Calculated properties

| Compound | Theory | Remark | Rate constant k(25 °C) per path for hops along the step's lower edge [s⁻¹] | Rate constant k(100 °C) per path for hops along the step's lower edge [s⁻¹] | Rate constant k(250 °C) per path for hops along the step's lower edge [s⁻¹] | Rate constant k(400 °C) per path for hops along the step's lower edge [s⁻¹] |
|---|---|---|---|---|---|---|
| a single Ta adatom at an A step (with a square microfacet) of Cu(111) | transition-state theory on PBEsol with r²SCAN+rVV10's prefactor | the same calculation in r2SCAN+rVV10 missed its lab check on barriers; the adatom is metastable, as it's lower once it enters or rearranges the surface; functionals disagree on its spin | 3.7e+06 | 5.3e+07 | 1.1e+09 | 6e+09 |